First-principles data

Task: estimate the r²SCAN+rVV10+SOC result for a (110)-oriented surface of ScPtAgZn in #216 (film 9.0 angstroms in thickness) (remark: doubtful).
Answer: density of states within about 0.2 eV of the Fermi level 0.435 states/eV per atom

Q: What does DFT-PBEsol give for a neutral Pt vacancy (next to 1 Fe, 7 Ni and 4 Pt) in Fe2Pt4Ni5 in C2/m (33-atom cell, from the pure elements)?
A: The defect formation energy is 1.79 eV.

Q: What does PBEsol+DMFT give for FeGa<sub>3</sub> (iron trigallide) in #136?
A: The largest lasting moment of a d shell in the paramagnet is 0.058 μB and the largest instantaneous moment of a d shell is 1.638 μB.

Task: estimate the DFT-PBEsol result for a (010)-oriented surface of CdHgS<sub>2</sub> in #26 (film 7.2 angstroms in thickness).
Answer: electron affinity 4.77 eV